First-principles data

niobium trialuminide (I4/mmm), D0_22, uniaxial-strain loading perpendicular to (110), no lateral relaxation / r²SCAN / interatomic distance of the most elongated Nb-Al neighbor pair at 15% strain in tension: 3.116 angstrom / interatomic distance of the most elongated Nb-Al neighbor pair at 18% strain in tension: 3.197 angstrom / interatomic distance of the most elongated Nb-Al neighbor pair at 21% strain in tension: 3.279 angstrom / interatomic distance of the most elongated Nb-Al neighbor pair at 24% strain in tension: 3.360 angstrom / interatomic distance of the most elongated Nb-Al neighbor pair at 27% strain in tension: 3.441 angstrom